Simulation summary

polar o-ZrO2 co-doped on the cation sublattice with Sc (3.12%) and V (3.12%), stress-free, one quasi-random Zr30ScVO64 cell, lowest unconstrained path found for polarization reversal in 32 formula units by r2SCAN meta-GGA (remark: not checked against measurements; its saddle is one of uniform reversal) -> barrier height for polarization switching 21.7 meV per formula unit